{"compound": "ordered Sc0.25Ga0.75N", "space_group": "Pmn2_1, orthorhombic", "method": "HSE06", "calculated direct band gap [eV]": 3.79}
{"compound": "VBO4", "space_group": "I-4", "system": "(100) surface", "method": "band alignment in G0W0 (on r2SCAN's bands)", "ionization energy (G0W0) [eV]": 10.31, "EA (G0W0, most stable surface) [eV]": 4.98}
{"compound": "Ge with 5% Si, doped with 10^20.11 cm⁻³ Ga, grown at 700 °C", "method": "VASP (PBEsol)", "remark": "an upper limit", "log10 of the compensating charge density in e/cm³": 12}
{"compound": "YAuTe2", "space_group": "R-3m, rhombohedral", "method": "HSE06", "calculated direct band gap [eV]": 2.07}
{"compound": "InPS4(1 0 0)", "space_group": "I-4, tetragonal", "method": "HSE06, with the vacuum from r2SCAN+rVV10", "HSE06 ionisation potential (IP) [eV]": 7.14, "E_vac − EC (HSE06) [eV]": 3.69}
{"compound": "Ca2Ag3TaO6", "space_group": "C2/m, monoclinic", "method": "HSE06", "calculated direct band gap [eV]": 3.26}
{"compound": "SmRuSi", "space_group": "P4/nmm", "method": "r²SCAN", "remark": "4f levels left out", "calculated band gap Eg [eV]": 0.0}
{"compound": "SnS with 10^19.55 thallium dopant atoms per cubic centimetre, synthesized at 550 °C with the anion share set to 1", "method": "VASP (PBEsol)", "log10 of the hole concentration in cm⁻³": 19.91, "log10 of the compensating charge density in e/cm³": 13.26, "log₁₀ of the solubility C_sol in cm⁻³": 20.68, "thermodynamic supersaturation [eV]": -0.414}